Computed values

Formula & Space group & System & Functional & Remark & E − E$_{FM}$ (FM-initialized reference) [meV per Mn atom] \\
\hline
2H-BaMnO3 & P63/mmc & spins alternating (0001) planes & WC & doubtful: it includes the strain energy of another functional's geometry & -271.0 \\